Relaxed structures from a DFT study of HfCp2Me2 adsorbed on α-cristobalite SiO2(101) with 2.4 OSiMe3 and 2.4 OH per nm²

They can include metastable forms and reference structures, such as a clean host or a free molecule. Learned potentials proposed many of the starting structures, and made any amorphous part.

A slab (C24H64HfO64Si36), relaxed in r2SCAN+rVV10 with the first 40 atoms held:
189
Lattice="12.8567 0 0 -2.0524 12.6918 0 0 0 33" pbc="T T F"
H 7.08 2.814 5
H 3.353 5.987 5
H -0.375 9.16 5
H 8.755 12.333 5
H 1.73 0.184 5.474
H 10.859 3.357 5.474
H 7.132 6.53 5.474
H 3.405 9.703 5.474
O 5.86 1.102 6.332
O 2.133 4.275 6.332
O 11.262 7.448 6.332
O 7.535 10.621 6.332
Si 6.589 2.542 6.355
Si 2.862 5.715 6.355
Si -0.866 8.888 6.355
Si 8.264 12.061 6.355
Si 2.254 0.294 6.843
O 9.267 0.518 6.773
Si 11.383 3.467 6.843
O 5.539 3.691 6.773
Si 7.656 6.64 6.843
O 1.812 6.864 6.773
Si 3.929 9.813 6.843
O 10.941 10.037 6.773
O 0 2.816 6.898
O 9.129 5.989 6.898
O 5.402 9.162 6.898
O 1.675 12.335 6.898
Si 5.232 0.017 7.345
O 2.383 1.84 7.29
Si 1.505 3.19 7.345
O 11.512 5.013 7.29
Si 10.634 6.363 7.345
O 7.785 8.186 7.29
Si 6.907 9.536 7.345
O 4.058 11.358 7.29
O 7.806 2.577 7.414
O 4.078 5.75 7.414
O 0.351 8.923 7.414
O 9.48 12.096 7.414
Si 9.104 1.722 7.836
Si 5.377 4.891 7.848
Si 1.649 8.069 7.839
O 10.41 2.671 7.866
O 6.681 5.844 7.866
O 2.957 9.016 7.865
Si 10.778 11.235 7.854
O -0.774 12.19 7.865
O 5.268 0.64 8.833
O 1.527 3.801 8.849
O 10.671 6.996 8.831
O 6.941 10.145 8.848
O 8.881 1.125 9.312
O 5.182 4.296 9.337
O 1.43 7.487 9.323
O 10.584 10.642 9.345
O 9.591 5.07 10.225
O 2.099 11.417 10.237
Si 4.821 0.196 10.317
O 0.472 1.89 10.29
Si 10.235 6.552 10.319
O 5.864 8.226 10.262
Si 6.498 9.711 10.34
Si 1.111 3.372 10.352
O 11.085 0.574 10.668
O 3.624 6.937 10.686
Si 9.588 1.159 10.759
O 7.362 3.763 10.755
Si 5.852 4.326 10.808
Si 2.129 7.532 10.775
O -0.122 10.094 10.796
Si -1.628 10.672 10.83
O 3.717 1.229 10.881
O 9.126 7.573 10.895
O 5.383 10.729 10.917
O 0.008 4.39 10.958
O 6.096 0.243 11.298
Si 12.544 0.887 11.294
O 9.677 2.67 11.34
O 2.391 3.432 11.335
Si 8.866 4.065 11.27
O 11.516 6.599 11.297
Si 5.096 7.23 11.282
Si 1.379 10.428 11.305
O 5.907 5.837 11.393
O 2.204 9.037 11.371
O 7.751 9.755 11.355
O -1.556 12.186 11.404
O 8.707 0.24 11.737
O 4.977 3.395 11.789
O 1.264 6.606 11.76
O 10.33 9.756 11.809
Si 5.294 12.063 11.834
Si 3.62 2.517 11.853
Si -0.094 5.736 11.853
Si 8.989 8.856 11.879
O 12.46 1.501 12.792
O 8.915 4.677 12.772
O 5.049 7.834 12.788
O 1.42 11.063 12.797
H 12.068 2.373 12.904
H 8.457 5.509 12.93
H 4.636 8.692 12.925
H 1.076 11.953 12.927
O 3.373 1.993 13.353
O -0.301 5.378 13.406
O 8.735 8.334 13.371
O 5.096 11.681 13.38
H 0.003 8.48 13.482
H 7.647 2.123 13.596
H 11.159 8.18 13.846
H 5.973 1.69 13.949
H 3.838 4.944 14.218
H 6.749 6.097 14.241
C -0.687 8.106 14.244
H 6.326 9.791 14.205
C 6.992 1.666 14.342
H 9.858 0.759 14.528
H 0.896 3.569 14.461
H 7.78 11.693 14.487
H 2.221 6.783 14.647
H 5.217 3.977 14.736
Si -0.214 6.379 14.742
Si 5.486 12.611 14.719
Si 3.166 2.636 14.877
Si 8.043 8.115 14.863
C 4.17 4.204 14.951
H 8.269 5.598 15.017
C 7.473 6.345 15.023
C 7.337 12.567 14.967
H 0.832 1.918 15.077
H -0.612 8.786 15.097
C 6.569 9.22 15.099
H 7.031 2.298 15.232
C 1.348 2.877 15.173
C 1.518 6.454 15.416
H 5.686 8.636 15.368
H 10.471 5.557 15.549
H 1.866 5.502 15.813
H 3.474 11.751 15.838
H 4.122 4.675 15.937
H 6.767 9.93 15.903
H 3.352 0.416 15.955
C 11.482 5.59 15.96
H 6.94 6.249 15.975
H 9.634 9.58 16.038
H 7.604 12.547 16.026
H 4.87 1.303 16.104
C 3.786 1.405 16.123
H 11.797 4.561 16.146
C 4.519 11.874 16.127
H 1.175 3.259 16.183
H 1.552 7.188 16.226
H 10.177 7.904 16.158
C 9.298 8.547 16.166
H 9.275 3.433 16.27
H 4.902 10.892 16.405
H 11.45 6.107 16.921
H 11.631 2.383 17.012
C 9.424 2.679 17.028
H 4.556 12.51 17.014
H 3.495 1.722 17.128
H 8.833 8.469 17.153
C 10.663 2.116 17.407
H 8.894 5.706 17.441
H 7.35 2.25 17.736
C 8.409 2.049 17.796
C 10.418 1.151 18.407
C 8.836 5.533 18.503
C 9.026 1.102 18.643
H -0.469 4.365 18.694
H 6.877 4.493 18.741
H 11.167 0.575 18.929
C 7.773 4.89 19.191
H 10.734 6.42 19.259
H 8.528 0.475 19.366
Hf 9.771 3.401 19.389
C 11.969 3.819 19.547
C 9.799 5.921 19.462
H -0.327 2.881 19.629
H -0.673 4.415 20.441
C 8.09 4.878 20.567
C 9.343 5.508 20.732
C 9.571 2.33 21.347
H 10.221 1.449 21.369
H 7.495 4.439 21.353
H 8.558 1.979 21.574
H 9.877 5.62 21.663
H 9.869 2.985 22.173

A slab (C24H64HfO64Si36), relaxed in r2SCAN+rVV10 with the first 40 atoms held:
189
Lattice="12.8567 0 0 -2.0524 12.6918 0 0 0 33" pbc="T T F"
H 7.08 2.814 5
H 3.353 5.987 5
H -0.375 9.16 5
H 8.755 12.333 5
H 1.73 0.184 5.474
H 10.859 3.357 5.474
H 7.132 6.53 5.474
H 3.405 9.703 5.474
O 5.86 1.102 6.332
O 2.133 4.275 6.332
O 11.262 7.448 6.332
O 7.535 10.621 6.332
Si 6.589 2.542 6.355
Si 2.862 5.715 6.355
Si -0.866 8.888 6.355
Si 8.264 12.061 6.355
Si 2.254 0.294 6.843
O 9.267 0.518 6.773
Si 11.383 3.467 6.843
O 5.539 3.691 6.773
Si 7.656 6.64 6.843
O 1.812 6.864 6.773
Si 3.929 9.813 6.843
O 10.941 10.037 6.773
O 0 2.816 6.898
O 9.129 5.989 6.898
O 5.402 9.162 6.898
O 1.675 12.335 6.898
Si 5.232 0.017 7.345
O 2.383 1.84 7.29
Si 1.505 3.19 7.345
O 11.512 5.013 7.29
Si 10.634 6.363 7.345
O 7.785 8.186 7.29
Si 6.907 9.536 7.345
O 4.058 11.358 7.29
O 7.806 2.577 7.414
O 4.078 5.75 7.414
O 0.351 8.923 7.414
O 9.48 12.096 7.414
Si 9.104 1.722 7.835
Si 5.376 4.892 7.846
Si 1.649 8.069 7.84
O 10.411 2.671 7.866
O 6.682 5.844 7.866
O 2.957 9.016 7.865
Si 10.778 11.235 7.853
O -0.774 12.19 7.865
O 5.289 0.634 8.836
O 1.517 3.805 8.85
O 10.676 6.998 8.83
O 6.928 10.15 8.846
O 8.881 1.126 9.311
O 5.177 4.295 9.333
O 1.437 7.484 9.326
O 10.588 10.639 9.343
O 9.632 5.054 10.225
O 2.148 11.387 10.225
Si 4.858 0.17 10.319
O 0.503 1.879 10.296
Si 10.265 6.541 10.322
O 5.911 8.206 10.272
Si 6.524 9.699 10.344
Si 1.133 3.364 10.359
O 11.103 0.582 10.639
O 7.383 3.765 10.708
O 3.651 6.943 10.665
Si 9.602 1.154 10.751
Si 5.868 4.311 10.794
Si 2.15 7.521 10.772
O -0.095 10.103 10.768
Si -1.607 10.667 10.821
O 3.742 1.188 10.886
O 9.154 7.548 10.919
O 0.036 4.361 11.011
O 5.408 10.692 10.965
O 6.13 0.215 11.307
Si 12.556 0.879 11.287
O 9.677 2.659 11.347
O 2.438 3.419 11.309
Si 8.876 4.059 11.257
O 11.559 6.591 11.281
Si 5.119 7.217 11.281
O 7.804 9.761 11.319
Si 1.402 10.419 11.294
O 5.912 5.814 11.401
O 2.21 9.02 11.382
O -1.55 12.177 11.404
O 8.744 0.214 11.728
Si 3.652 2.491 11.837
O 5.018 3.353 11.771
O 1.305 6.576 11.758
O 10.373 9.735 11.803
Si -0.066 5.73 11.874
Si 9.02 8.853 11.873
Si 5.33 12.044 11.857
O 12.45 1.484 12.788
O 8.889 4.678 12.756
O 5.061 7.82 12.787
O 1.436 11.068 12.78
H 12.057 2.355 12.899
H 8.444 5.52 12.895
H 4.69 8.699 12.914
H 1.088 11.957 12.902
O 3.393 1.981 13.34
O -0.291 5.42 13.435
O 8.735 8.364 13.367
H 0.066 8.491 13.423
O 5.157 11.689 13.415
H 7.638 2.111 13.498
H 11.226 8.242 13.833
H 5.969 1.738 13.932
H 3.793 4.978 14.064
C -0.614 8.161 14.214
H 9.922 0.371 14.264
C 7 1.705 14.288
H 0.908 3.604 14.386
H 6.395 9.882 14.363
H 5.205 4.055 14.576
H 6.916 6.087 14.555
H 2.286 6.818 14.589
Si 5.472 12.668 14.74
Si 3.178 2.689 14.832
C 4.162 4.274 14.816
Si -0.157 6.442 14.756
Si 8.144 8.195 14.904
H 0.848 1.968 15.043
H 8.594 5.714 15
H -0.505 8.871 15.038
C 9.35 0 15.117
H 7.093 2.369 15.15
C 1.36 2.93 15.114
C 7.761 6.394 15.181
H 5.704 8.485 15.18
C 6.567 9.152 15.153
C 1.594 6.516 15.38
H 7.693 11.714 15.391
H 10.545 5.706 15.721
H 4.125 4.783 15.782
H 1.938 5.57 15.794
H 9.746 9.841 15.797
H 3.443 11.843 15.874
H 3.419 0.515 15.975
H 9.532 0.679 15.957
C 3.807 1.525 16.135
H 1.177 3.336 16.113
C 11.584 5.717 16.054
H 10.312 8.207 16.146
C 9.426 8.838 16.091
H 6.606 9.692 16.101
H 4.893 1.47 16.174
H 7.457 6.257 16.223
H 1.654 7.268 16.172
C 4.49 11.968 16.153
H 11.877 4.683 16.257
H 4.871 10.99 16.451
H 6.253 3.97 16.653
H 5.288 6.296 17.049
H 11.628 6.27 16.996
H 4.534 12.627 17.025
H 3.453 1.852 17.117
H 8.903 4.125 17.052
H 9.007 8.904 17.098
C 6.787 3.606 17.516
C 8.184 3.676 17.72
H 9.153 6.581 18.031
C 5.377 6.472 18.11
H 6.881 8.108 18.218
C 6.213 2.969 18.648
C 6.201 7.441 18.725
H 5.167 2.748 18.791
C 8.471 3.093 18.974
H 3.937 5.01 18.986
C 4.661 5.797 19.133
C 8.978 6.291 19.072
H 9.445 3.032 19.434
Hf 7.068 5.171 19.426
H 9.83 5.669 19.368
C 7.259 2.649 19.543
H 9.009 7.21 19.668
C 6.005 7.36 20.12
C 5.049 6.351 20.373
H 7.147 2.173 20.505
H 6.522 7.942 20.867
H 4.701 6.04 21.345
C 7.374 4.822 21.618
H 8.311 4.28 21.788
H 6.581 4.239 22.1
H 7.437 5.774 22.155
